Calculated properties

Q: What does r²SCAN+rVV10 give for the reaction GeH4(g) → GeH3* + H* (dissociative adsorption) at two neighbouring top atoms (bare Si and bare Si) on otherwise hydrogen-terminated Si(111) surface (periodic surface cell, 1.15 nm²) (remark: not checked against measurements)?
A: The adsorption energy before reaction (negative if bound) is -0.16 eV and the reaction energy (from the separated reactants to the product) is -2.63 eV.